Within r²SCAN, a sheet of FeGa₂S₄ in P3̄m1 (2 layers) is found to have an EA of 3.92 eV.